Calculated properties

Cu_2 adsorbed on F-for-N substituted TiN(111) (the next N layer fully replaced by F), unreacted with the surface by RPBE (remark: the same calculation in r2SCAN+rVV10 missed its lab check; an idealized termination) -> energy of the heaped or upright form less the flat-lying form -0.02 eV